Simulation summary

At the PBEsol level, Ba3Al2WO9 (space group P-3m1) shows a G_Hill of 76.45 GPa, a VRH Young's modulus of 197.1 GPa, an elastic tensor component C11 of 304.7 GPa, an elastic tensor component C12 of 100.3 GPa and an elastic tensor component C13 of 63.93 GPa. At the GAM level, tetragonal Ca2 N1 Sb1 Sr1 (space group P4/mmm, #123) shows a G_Hill of 39.46 GPa, a VRH Young's modulus of 91.95 GPa, an elastic tensor component C11 of 96.26 GPa, an elastic tensor component C12 of 27.44 GPa, an elastic tensor component C13 of 18.57 GPa and an elastic tensor component C33 of 90.95 GPa. At the PBEsol level, hexagonal Cd1 Hg1 S1 Se1 (space group P63mc, #186) shows a G_Hill of 15.27 GPa, a VRH Young's modulus of 41.96 GPa, an elastic tensor component C11 of 77.61 GPa, an elastic tensor component C12 of 48.91 GPa, an elastic tensor component C13 of 39.65 GPa and an elastic tensor component C33 of 86.77 GPa. According to SevenNet-0 (machine-learned potential), cubic C4 Nb3 Ta1 (space group Pm-3m, #221) has a G_Hill of 135.8 GPa, a VRH Young's modulus of 354.5 GPa, an elastic tensor component C11 of 605.9 GPa, an elastic tensor component C12 of 151.9 GPa, an elastic tensor component C44 of 95.01 GPa and a VRH Poisson's ratio of 0.305.